Crystal & Symmetry & System & Functional & Change in formation energy at a hydrostatic volume change of -1.5% (charge +2, Fermi level at the valence band top) [meV] & Change in formation energy at a hydrostatic volume change of +1.5% (charge +2, Fermi level at the valence band top) [meV] & Change in formation energy at -2% biaxial strain in the (001) plane (charge +2, Fermi level at the valence band top) [meV] & Change in formation energy at +2% biaxial strain in the (001) plane (charge +2, Fermi level at the valence band top) [meV] & Change in formation energy at -1% strain under uniaxial stress along [110] (charge +2, Fermi level at the valence band top) [meV] & Change in formation energy at +1% strain under uniaxial stress along [110] (charge +2, Fermi level at the valence band top) [meV] \\
\hline
diamond cubic Si & Fd-3m & Te on Si's site, in its lowest form at each charge & DFT-HSE06 & 126 & -122 & 395 & 125 & 195 & 30 \\